* tetragonal Pt2ZnGa3 (P-4m2, tetragonal): DFT-r2SCAN ρ 10.61 g/cc, cohesion energy 4.14 eV per atom, electronic DOS g(EF) 0.347 per eV per atom
* cubic Ta4Ir7Si6 (Im-3m, cubic), no spin: DFT-PBE ρ 14.59 g/cc, cohesion energy 7.05 eV per atom, electronic DOS g(EF) 1.28 per eV per atom
* hexagonal CsTaSe3 (P63mc, hexagonal): DFT-PBE ρ 5.59 g/cc, energy above the convex hull of competing phases 8 meV per atom, cohesion energy 4.34 eV per atom
* cubic Hf3Ta3Rh8B6 (Pm-3m, cubic), no spin: DFT-r2SCAN ρ 10.69 g/cc, cohesion energy 6.10 eV per atom, electronic DOS g(EF) 0.699 per eV per atom